DFT results

surface reaction BH3(ads) + Cl(ads) → BH2(ads) + HCl(ads) on Ni(111) by r²SCAN+rVV10//rev-vdW-DF2 (remark: the same calculation in rev-vdW-DF2 missed its lab check; probably too high; only an estimate, as no saddle converged) => ETS − EIS, with the reactants adsorbed separately as the initial state 2.23 eV
the reaction cyclo[CCCHCH(O)CHCH]* + O* → cyclo[CCCCHCH(O)CH]* + OH* on Mo(110) by RPBE//rev-vdW-DF2 => ETS − EIS, with the reactants adsorbed separately as the initial state 2.23 eV
elementary step TiH(CH3)Cl2(ads) + H(ads) → Ti(CH3)Cl2(ads) + H2(ads) on the Al-terminated (110) surface of Al3Ti by rev-vdW-DF2 (remark: this method missed its lab check; the saddle is only one stage's, and another may be higher; DFT didn't follow the whole path) => ETS − EIS, with the reactants adsorbed separately as the initial state 0.95 eV
surface reaction CH2C(CH)O(ads) + O(ads) → CHC(CH)O(ads) + OH(ads) on Ru(10-15) by r²SCAN+rVV10//rev-vdW-DF2 (remark: the same calculation in rev-vdW-DF2 missed its lab check) => ETS − EIS, with the reactants adsorbed separately as the initial state 1.77 eV
the reaction Ir(CH2CHCH2)3* + O* → Ir(CH2CHCH2)2(CH2CHCH)* + OH* on Ir(111) by RPBE//rev-vdW-DF2 => ETS − EIS, with the reactants adsorbed separately as the initial state 1.02 eV
surface step Al(CH3)2Cl* + TaBr5* → Al(CH3)2BrCl* + TaBr4* on the aluminum-terminated (110) face of Al3Ta by RPBE//rev-vdW-DF2 (remark: further bonds break past the saddle) => ETS − EIS, with the reactants adsorbed separately as the initial state 1.08 eV
the reaction Al(C2H5)3Br* + ScBr2* → Al(C2H5)2Br* + Sc(C2H5)Br2* on Al/Sc-terminated Al3Sc(111) by RPBE//rev-vdW-DF2 (remark: the saddle is only one stage's, and another may be higher; DFT didn't follow the whole path) => ETS − EIS, with the reactants adsorbed separately as the initial state 0.39 eV
surface reaction Rh(CH2CHCH2)3(ads) + O(ads) → Rh(CH2CHCH2)2(ads) + CH2CH(CH2)O(ads) on Rh(211) by optB88-vdW//rev-vdW-DF2 (remark: the same calculation in rev-vdW-DF2 missed its lab check; a much lower path may exist; only an estimate, as no saddle converged) => ETS − EIS, with the reactants adsorbed separately as the initial state 1.11 eV